Calculated properties

We ran HSE06 hybrid DFT on RbCdP (space group P4/nmm, no. 129) (on the lattice of KCdP) and found that its calculated smallest direct gap is 1.260 eV.